NbO2F (space group P-1) by DFT (r2SCAN) → minimum niobium–oxygen bond distance d_min 1.81 Å, minimum niobium–fluorine bond distance d_min 1.97 Å